When Cs2MoOF5 (I4mm) is calculated with DFT-PBEsol, the average volume per atom is 20.7 Å³ per atom. We ran DFT-PBEsol on SrCa3Cd4P6 (Cm) and found that its average volume per atom is 22.1 Å³ per atom. When Al2TeSSe (Cc) is calculated with rSCAN, the average volume per atom is 28.7 Å³ per atom. We ran DFT (r2SCAN) on VWPd (P4/nmm) and found that its average volume per atom is 14.7 Å³ per atom. We ran SevenNet-0 (machine-learned potential) on Hf2CuGe2 (C2/m) and found that its average volume per atom is 17.0 Å³ per atom. We ran hybrid DFT (HSE06) on Ti6CuRhPt4 (I4/mmm) and found that its average volume per atom is 14.9 Å³ per atom. We ran DFT (r2SCAN) on ScPb2 (P21/m) and found that its average volume per atom is 26.1 Å³ per atom. When Ga3Al2P3Sb2 (Imm2) is calculated with SevenNet-0+D3(BJ) (machine-learned potential), the average volume per atom is 23.1 Å³ per atom. When NiAgCu5 (R3m) is calculated with MACE-MPA-0 (machine-learned potential), the average volume per atom is 12.8 Å³ per atom. We ran DFT (r2SCAN) on La4In2O (I4/mmm) and found that its average volume per atom is 30.3 Å³ per atom. When ZnIr2Sn2 (P-3m1) is calculated with DFT (r2SCAN), the average volume per atom is 18.1 Å³ per atom. When Ni7PtAl4 (Pm) is calculated with EAM (force field), the average volume per atom is 12.8 Å³ per atom.